corundum (Al₂O₃), Ca_{Al}-Zr_{Al}, charge -1, spin 1/2, about C3 symmetry, nucleus: Al with 6 O at 1.84 to 2.01 Å, 3.53 Å from the atom with the most spin, mean of 3 alike by PBEsol on HSE06 geometries -> aluminum-27 nuclear quadrupole coupling eQV_zz/h -4.61 MHz, integrated spin magnetization in the atom's Voronoi volume 0.001 electrons
wurtzite AlN (space group P6₃mc), Y_{Al}-Zn_{Al}, charge +1, spin 1, about C1 symmetry, nucleus: Al with 4 N at 1.85 to 1.88 Å, 1.87 Å from the atom with the most spin by PBEsol on HSE06 geometries -> aluminum-27 nuclear quadrupole coupling eQV_zz/h -4.33 MHz, integrated spin magnetization in the atom's Voronoi volume -0.001 electrons